DFT results

At the r2SCAN level, Mg4Pt3Cd intermetallic (P4/mmm, No. 123) shows a volumetric mass density of 10.01 g cm⁻³, an avg. NN distance rNN of 2.757 Å, a cell parameter a of 4.284 Å, a lattice parameter c of 7.184 Å and an avg. NN distance at the Cd site (12 neighbors) of 2.928 Å. According to r2SCAN, LuHgSn2 intermetallic (P4/nmm, No. 129) has a volumetric mass density of 10.59 g cm⁻³, an avg. NN distance rNN of 3.102 Å, a cell parameter a of 4.385 Å, a lattice parameter c of 9.994 Å and an avg. NN distance at the Hg site (12 neighbors) of 3.187 Å. At the r2SCAN level, ordered In0.5Ga0.375Al0.125P (P-4m2, No. 115) shows a volumetric mass density of 4.279 g cm⁻³, an avg. NN distance rNN of 2.425 Å, a cell parameter a of 4.006 Å, a lattice parameter c of 22.81 Å and an avg. NN distance at the P site (4 neighbors) of 2.460 Å. According to r2SCAN, RePt3O6 (Cmmm) has a volumetric mass density of 12.67 g cm⁻³, an avg. NN distance rNN of 2.025 Å, a cell parameter a of 6.714 Å, a b lattice parameter of 9.834 Å, a lattice parameter c of 3.445 Å and an avg. NN distance at the Re site (8 neighbors) of 2.169 Å. At the r2SCAN level, ordered Cd0.5Zn0.5CuO2 (Cmmm, No. 65) shows a volumetric mass density of 7.360 g cm⁻³, an avg. NN distance rNN of 2.136 Å, a cell parameter a of 6.207 Å, a b lattice parameter of 8.709 Å, a lattice parameter c of 3.079 Å and an avg. NN distance at the Cu site (6 neighbors) of 2.185 Å. According to r2SCAN, copper niobium sulfide (Cu3NbS4) (I-42m, No. 121) has a volumetric mass density of 4.579 g cm⁻³, an avg. NN distance rNN of 2.292 Å, a cell parameter a of 5.319 Å, a lattice parameter c of 10.56 Å and an avg. NN distance at the S site (4 neighbors) of 2.297 Å. According to PBEsol, lead zinc tin sulfide (Pb2Zn3SnS6) (P3m1, No. 156) has a volumetric mass density of 5.962 g cm⁻³, an avg. NN distance rNN of 2.534 Å, a cell parameter a of 3.837 Å, a lattice parameter c of 20.13 Å and an avg. NN distance at the Zn site (6 neighbors) of 2.697 Å. According to r2SCAN, nickel cobalt gold selenide (Ni2CoAuSe8) (C2/m, No. 12) has a volumetric mass density of 7.117 g cm⁻³, an avg. NN distance rNN of 2.398 Å, a cell parameter a of 10.31 Å, a b lattice parameter of 7.263 Å, a lattice parameter c of 8.084 Å and a β (conventional cell) of 129.2 °. At the r2SCAN level, niobium chromium silicide (Nb2CrSi6) (C222, No. 21) shows a volumetric mass density of 5.492 g cm⁻³, an avg. NN distance rNN of 2.503 Å, a cell parameter a of 4.633 Å, a b lattice parameter of 8.206 Å, a lattice parameter c of 6.463 Å and an avg. NN distance at the Nb site (10 neighbors) of 2.661 Å. At the PBEsol level, Mg2Cu5O7 (Imm2) shows a volumetric mass density of 5.041 g cm⁻³, an avg. NN distance rNN of 1.935 Å, a cell parameter a of 3.325 Å, a b lattice parameter of 22.97 Å, a lattice parameter c of 4.126 Å and an avg. NN distance at the Cu site (4 neighbors) of 1.937 Å. According to PBEsol, Be3Mg3SeTe5 (P3m1, No. 156) has a volumetric mass density of 4.295 g cm⁻³, an avg. NN distance rNN of 2.490 Å, a cell parameter a of 4.159 Å, a lattice parameter c of 21.09 Å and an avg. NN distance at the Mg site (4 neighbors) of 2.684 Å. At the PBEsol level, TbCo4Au intermetallic (F-43m, No. 216) shows a volumetric mass density of 12.11 g cm⁻³, an avg. NN distance rNN of 2.561 Å, a cell parameter a of 6.873 Å and an avg. NN distance at the Co site (6 neighbors) of 2.430 Å. According to PBEsol, Ni3Co4Ga intermetallic (P4/mmm, No. 123) has a volumetric mass density of 9.328 g cm⁻³, an avg. NN distance rNN of 2.442 Å, a cell parameter a of 3.454 Å, a lattice parameter c of 7.186 Å and an avg. NN distance at the Ni site (8 neighbors) of 2.460 Å. According to r2SCAN, WTiSn2Te8 (C2/m) has a volumetric mass density of 6.428 g cm⁻³, an avg. NN distance rNN of 2.797 Å, a cell parameter a of 14.04 Å, a b lattice parameter of 8.580 Å, a lattice parameter c of 7.511 Å and a β (conventional cell) of 121.7 °. Experiment gives Co (hcp, P63/mmc) a density of 8.8 g/cm³ (298 K). According to r2SCAN, Co (Pm-3n, No. 223) has a volumetric mass density of 8.956 g cm⁻³, an avg. NN distance rNN of 2.284 Å, a cell parameter a of 4.438 Å and a Co-site bond distance averaged over the first neighbor shell of 2.557 Å. At the r2SCAN level, Zr2Ti3Cr intermetallic (R-3m, No. 166) shows a volumetric mass density of 5.560 g cm⁻³, an avg. NN distance rNN of 2.704 Å, a cell parameter a of 5.722 Å, a lattice parameter c of 11.95 Å and an avg. NN distance at the Ti site (12 neighbors) of 2.958 Å. According to r2SCAN, Ti3Rh6SnPb2 (Immm) has a volumetric mass density of 11.23 g cm⁻³, an avg. NN distance rNN of 2.746 Å, a cell parameter a of 4.144 Å, a b lattice parameter of 7.420 Å, a lattice parameter c of 12.44 Å and an avg. NN distance at the Pb site (12 neighbors) of 2.849 Å. According to r2SCAN+D3(BJ), P3Se3O2 (I4/mmm) has a volumetric mass density of 4.694 g cm⁻³, an avg. NN distance rNN of 2.192 Å, a cell parameter a of 3.526 Å, a lattice parameter c of 41.18 Å and a P-site bond distance averaged over the first neighbor shell of 2.218 Å. At the r2SCAN level, TiW2Mo4Al (R3m) (R3m order with 75% unlike pairs) shows a volumetric mass density of 10.99 g cm⁻³, an avg. NN distance rNN of 2.693 Å, a cell parameter a of 4.464 Å and a lattice parameter c of 43.40 Å. At the r2SCAN level, Ag4SeO5 (I4/m, No. 87) shows a volumetric mass density of 7.797 g cm⁻³, an avg. NN distance rNN of 1.995 Å, a cell parameter a of 8.301 Å, a lattice parameter c of 3.650 Å and an avg. NN distance at the Se site (6 neighbors) of 1.811 Å. At the r2SCAN+rVV10 level, Ga2AlN2As (P6_3mc, No. 186) shows a volumetric mass density of 4.880 g cm⁻³, an avg. NN distance rNN of 2.000 Å, a cell parameter a of 3.080 Å, a lattice parameter c of 22.31 Å and an As-site bond distance averaged over the first neighbor shell of 2.474 Å. According to r2SCAN, Ru2Pd3Pt3 intermetallic (C222, No. 21) has a volumetric mass density of 15.66 g cm⁻³, an avg. NN distance rNN of 2.744 Å, a cell parameter a of 5.498 Å, a b lattice parameter of 7.755 Å, a lattice parameter c of 5.504 Å and an avg. NN distance at the Ru site (12 neighbors) of 2.748 Å. According to r2SCAN, V4C2InSn (P-6m2, No. 187) has a volumetric mass density of 7.204 g cm⁻³, an avg. NN distance rNN of 2.247 Å, a cell parameter a of 3.049 Å, a lattice parameter c of 13.21 Å and an avg. NN distance at the In site (6 neighbors) of 2.909 Å. According to PBEsol, thulium nickel germanide (TmNiGe) (P6_3/mmc, No. 194) has a volumetric mass density of 9.559 g cm⁻³, an avg. NN distance rNN of 2.579 Å, a cell parameter a of 4.131 Å, a lattice parameter c of 7.059 Å and an avg. NN distance at the Ni site (3 neighbors) of 2.385 Å. According to r2SCAN, Pb7Bi2 intermetallic (P-31m, No. 162) has a volumetric mass density of 10.98 g cm⁻³, an avg. NN distance rNN of 3.477 Å, a cell parameter a of 6.207 Å, a lattice parameter c of 8.470 Å and an avg. NN distance at the Pb site (12 neighbors) of 3.545 Å. According to HSE06+D3, SnH3Cl (Cmc21) has a volumetric mass density of 2.748 g cm⁻³, an avg. NN distance rNN of 1.852 Å, a cell parameter a of 7.914 Å, a b lattice parameter of 5.685 Å, a lattice parameter c of 8.442 Å and an avg. NN distance at the Sn site (3 neighbors) of 1.688 Å. Experimentally, ZnSe (F-43m) has a density of 5.27 g/cm³ (300 K). At the r2SCAN level, zinc selenide (ZnSe) (P6_3/mmc, No. 194) shows a volumetric mass density of 6.321 g cm⁻³, an avg. NN distance rNN of 2.667 Å, a cell parameter a of 3.780 Å, a lattice parameter c of 6.129 Å and a d_min(Zn–any atom) of 2.667 Å. Experiment gives SrO (Fm-3m) a density of 5.1 g/cm³ (rock-salt) and a = 5.15 Å (rock salt). According to r2SCAN, rock-salt SrO (Fm-3m) has a volumetric mass density of 4.982 g cm⁻³, an avg. NN distance rNN of 2.585 Å, a cell parameter a of 5.169 Å and an avg. NN distance at the Sr site (6 neighbors) of 2.585 Å. At the r2SCAN level, lead aluminum tin oxide (PbAl2SnO6) (P4/mmm, No. 123) shows a volumetric mass density of 7.631 g cm⁻³, an avg. NN distance rNN of 1.994 Å, a cell parameter a of 3.747 Å, a lattice parameter c of 7.374 Å and an avg. NN distance at the Pb site (12 neighbors) of 2.739 Å. According to rev-vdW-DF2, In3B5N6As2 (Pmm2, No. 25) has a volumetric mass density of 4.013 g cm⁻³, an avg. NN distance rNN of 1.699 Å, a cell parameter a of 2.809 Å, a b lattice parameter of 6.293 Å, a lattice parameter c of 14.81 Å and an In-site bond distance averaged over the first neighbor shell of 2.057 Å. At the PBEsol level, BaMn2Pb2 intermetallic (I4/mmm, No. 139) shows a volumetric mass density of 8.421 g cm⁻³, an avg. NN distance rNN of 2.920 Å, a cell parameter a of 4.687 Å, a lattice parameter c of 11.88 Å and an avg. NN distance at the Pb site (5 neighbors) of 2.812 Å. According to r2SCAN, bismuth nickel oxide (BiNiO3) (R-3c, No. 167) has a volumetric mass density of 9.549 g cm⁻³, an avg. NN distance rNN of 2.019 Å, a cell parameter a of 5.445 Å, a lattice parameter c of 12.83 Å and an avg. NN distance at the Bi site (9 neighbors) of 2.569 Å.